Task: estimate the r²SCAN-D4//ωB97X-D3(BJ) result for dissociative ionization of gaseous PHCl₂ into PHCl + Cl⁺ + 2 e⁻ by electron impact (remark: not checked against measurements).
Answer: minimum energy thermochemically required for the reaction at 0 K 16.31 eV

Task: estimate the r²SCAN-D4//ωB97X-D3(BJ) result for the gas-phase dissociative electron attachment e⁻ + BH3(CO) → BH2(CO) + H⁻ (remark: not checked against measurements).
Answer: minimum energy thermochemically required for the reaction at 0 K 2.48 eV

Q: What does B2GP-PLYP-D3(BJ)//ωB97X-D3(BJ) give for the gas-phase ion-pair formation e⁻ + Cu(acac)(C2H4) → Cu(acac)⁻ + C2H4⁺ + e⁻ (acac: acetylacetonato) (remark: not checked against measurements)?
A: The minimum energy thermochemically required for the reaction at 0 K is 11.72 eV.

Task: estimate the ωB97M-V//ωB97X-D3(BJ) result for the gas-phase dissociative electron attachment e⁻ + InH(OH) → InH + OH⁻ (remark: not checked against measurements).
Answer: minimum energy thermochemically required for the reaction at 0 K 0.71 eV

Q: What does r²SCAN-D4//ωB97X-D3(BJ) give for dissociative ionization of gaseous CHFI₂ into CFI₂ + H⁺ + 2 e⁻ by electron impact?
A: The minimum energy thermochemically required for the reaction at 0 K is 17.36 eV.

Task: estimate the ωB97M-V//ωB97X-D3(BJ) result for electron-attachment-induced dissociation of gaseous ScH into H⁻ and a neutral scandium atom (remark: not checked against measurements; a ground state's spin is unsure; spin-contaminated).
Answer: minimum energy thermochemically required for the reaction at 0 K 1.52 eV

Q: What does ωB97M-V//ωB97X-D3(BJ) give for the gas-phase ion-pair formation e⁻ + GaMe(SH) → GaMe⁺ + SH⁻ + e⁻ (remark: not checked against measurements)?
A: The minimum energy thermochemically required for the reaction at 0 K is 7.53 eV.

Task: estimate the CCSD(T)//ωB97X-D3(BJ) result for dissociative electron attachment to gas-phase CFI₃ yielding CI₃⁻ + F (remark: not checked against measurements).
Answer: minimum energy thermochemically required for the reaction at 0 K 1.69 eV